{"formula": "the reaction Mo(N(CH3)2)4* → Mo(N(CH3)2)3* + N(CH3)2* on Mo(321) precovered with 5.4 Si per nm²", "case": "1.67 nm² cell", "xc": "harmonic transition-state theory on optB88-vdW//rev-vdW-DF2", "remark": "the same calculation in rev-vdW-DF2 missed its lab check on clean surfaces' barriers; the barrier may be too high, as the path starts above the reactants' lowest state; only an estimate, as no saddle converged; may be too fast, as any rise to the separated fragments isn't counted", "log10(k1/s⁻¹), forward step, T = 200 °C": 5.5, "log10(k1/s⁻¹), forward step, T = 300 °C": 6.9, "log10(k1/s⁻¹), forward step, T = 400 °C": 7.9, "log10 of the reaction probability per gas-surface collision at 300 °C": -0.2}
{"formula": "elementary step Ir(1,3-cyclohexadiene)* → Ir* + 1,3-cyclohexadiene* over Ir(100)", "case": "chd: 1,3-cyclohexadiene", "xc": "harmonic transition-state theory on rev-vdW-DF2", "remark": "this method missed its lab check on barriers; the barrier may be too low, as DFT didn't follow the whole path; the saddle is mainly another motion than the bond's breaking", "log10(k1/s⁻¹), forward step, T = 200 °C": 1.1, "log10(k1/s⁻¹), forward step, T = 300 °C": 3.1, "log10(k1/s⁻¹), forward step, T = 400 °C": 4.4, "300 °C reverse rate constant per site at unit coverages, log10(k/s⁻¹)": 2.8}
{"formula": "reaction Al(N(CH3)3)* → Al* + N(CH3)3* on Al/Cu-terminated η2-CuAl(001) (axes b < c < a)", "xc": "harmonic transition-state theory on r2SCAN+rVV10//rev-vdW-DF2", "remark": "the same calculation in rev-vdW-DF2 missed its lab check on barriers", "log10(k1/s⁻¹), forward step, T = 200 °C": 4.4, "log10(k1/s⁻¹), forward step, T = 300 °C": 6.0, "log10(k1/s⁻¹), forward step, T = 400 °C": 7.1, "300 °C reverse rate constant per site at unit coverages, log10(k/s⁻¹)": 5.5}
{"formula": "the reaction RuCp2* → Ru(Cp)* + (Cp)* on Ru(10-15) precovered with 8.9 NH per nm²", "case": "1.69 nm² cell", "xc": "harmonic transition-state theory on rev-vdW-DF2", "remark": "this method missed its lab check on clean surfaces' barriers; may be too fast, as any rise to the separated fragments isn't counted", "log10(k1/s⁻¹), forward step, T = 200 °C": -2.3, "log10(k1/s⁻¹), forward step, T = 300 °C": 0.1, "log10(k1/s⁻¹), forward step, T = 400 °C": 1.8, "log₁₀ of the reaction probability per gas-surface collision at 300 °C, without blocking by the layer": -9.7}
{"formula": "hydrogen loss from adsorbed CH2NH2 (CH2NH2* → CH2NH* + H*) on the Ni/Si-terminated NiSi(010) slab with bulk axes b < a < c", "xc": "harmonic transition-state theory on r2SCAN+rVV10//rev-vdW-DF2", "remark": "the same calculation in rev-vdW-DF2 missed its lab check on barriers", "log10(k1/s⁻¹), forward step, T = 200 °C": 4.9, "log10(k1/s⁻¹), forward step, T = 300 °C": 6.3, "log10(k1/s⁻¹), forward step, T = 400 °C": 7.3, "300 °C reverse rate constant per site at unit coverages, log10(k/s⁻¹)": 2.4}
{"formula": "NH3* → NH2* + H* on Rh(111) with 2.5 Me-amd per nm²", "case": "1.57 nm² cell, Me-amd: N,N'-dimethylacetamidinate", "xc": "harmonic transition-state theory on rev-vdW-DF2", "remark": "this method missed its lab check on clean surfaces' barriers", "log10(k1/s⁻¹), forward step, T = 200 °C": 2.9, "log10(k1/s⁻¹), forward step, T = 300 °C": 4.7, "log10(k1/s⁻¹), forward step, T = 400 °C": 6.1, "300 °C reverse rate constant per site at unit coverages, log10(k/s⁻¹)": 3.6, "log₁₀ of the reaction probability per gas-surface collision at 300 °C, without blocking by the layer": -4.7}
{"formula": "reaction Pt(CH3)3(Cp)* → Pt(CH3)2(Cp)* + CH3* on Si-terminated PtSi(011) (axes b < a < c) precovered with 3.8 N(CH3)2 per nm²", "case": "surface cell area 1.58 nm²", "xc": "harmonic transition-state theory on optB88-vdW//rev-vdW-DF2", "remark": "the same calculation in rev-vdW-DF2 missed its lab check on clean surfaces' barriers; may be too fast, as any rise to the separated fragments isn't counted", "log10(k1/s⁻¹), forward step, T = 200 °C": 2.4, "log10(k1/s⁻¹), forward step, T = 300 °C": 4.1, "log10(k1/s⁻¹), forward step, T = 400 °C": 5.3, "log₁₀ of the reaction probability per gas-surface collision at 300 °C, without blocking by the layer": -8.2}
{"formula": "the reaction Mo(NH3)Br* → Mo(HBr)(NH2)* on Mo/N-terminated β-Mo2N(001)", "xc": "harmonic transition-state theory on RPBE//rev-vdW-DF2", "remark": "the path's real top is probably higher; only an estimate, as no saddle converged", "log10(k1/s⁻¹), forward step, T = 200 °C": -13.5, "log10(k1/s⁻¹), forward step, T = 300 °C": -8.7, "log10(k1/s⁻¹), forward step, T = 400 °C": -5.3, "log10 of the reverse rate constant in s⁻¹ at 300 °C": 4.8}
{"formula": "reaction Co(iPr-amd)2* → Co(CH3CH(CH3)NC(CH2)NCH(CH3)CH3)(iPr-amd)* + H* on Si-terminated CoSi2(111) precovered with 4.0 I per nm²", "case": "1.49 nm² cell, iPr-amd: N,N'-diisopropylacetamidinate", "xc": "harmonic transition-state theory on optB88-vdW//rev-vdW-DF2", "remark": "the same calculation in rev-vdW-DF2 missed its lab check on clean surfaces' barriers; may be too fast, as any rise to the separated fragments isn't counted", "log10(k1/s⁻¹), forward step, T = 200 °C": -4.7, "log10(k1/s⁻¹), forward step, T = 300 °C": -1.9, "log10(k1/s⁻¹), forward step, T = 400 °C": 0.2}
{"formula": "cleavage of adsorbed cyclo[CH(SiCl3)CHCHCHCH] into adsorbed cyclopentadienyl and adsorbed SiCl3 on the mixed Si/Ti-terminated Ti5Si3(0001) surface", "xc": "harmonic transition-state theory on optB88-vdW//rev-vdW-DF2", "remark": "the same calculation in rev-vdW-DF2 missed its lab check on barriers; the program warned about an electronic state; only an estimate, as no saddle converged; further bonds break past the saddle", "log10(k1/s⁻¹), forward step, T = 200 °C": 10.6, "log10(k1/s⁻¹), forward step, T = 300 °C": 11.2, "log10(k1/s⁻¹), forward step, T = 400 °C": 11.6, "300 °C reverse rate constant per site at unit coverages, log10(k/s⁻¹)": -10.5, "log10 of the reaction probability per gas-surface collision at 300 °C": 0.0}
{"formula": "elementary step Al(CH2CHCH2)(CH3)2* + * → Al(CH2CHCH2)(CH3)* + CH3* on Al-terminated Ni2Al3(10-11)", "xc": "harmonic transition-state theory on optB88-vdW//rev-vdW-DF2", "remark": "the same calculation in rev-vdW-DF2 missed its lab check on barriers", "log10(k1/s⁻¹), forward step, T = 200 °C": 8.2, "log10(k1/s⁻¹), forward step, T = 300 °C": 8.8, "log10(k1/s⁻¹), forward step, T = 400 °C": 9.3, "300 °C reverse rate constant per site at unit coverages, log10(k/s⁻¹)": 5.5, "log10 of the reaction probability per gas-surface collision at 300 °C": 0.0}
{"formula": "reaction HfCp2NCl* → HfCp2Cl* + N* on Hf/N-terminated HfN(100)", "xc": "harmonic transition-state theory on RPBE//rev-vdW-DF2", "remark": "only an estimate, as no saddle converged", "log10(k1/s⁻¹), forward step, T = 200 °C": -25.8, "log10(k1/s⁻¹), forward step, T = 300 °C": -19.4, "log10(k1/s⁻¹), forward step, T = 400 °C": -14.9, "300 °C reverse rate constant per site at unit coverages, log10(k/s⁻¹)": 6.3}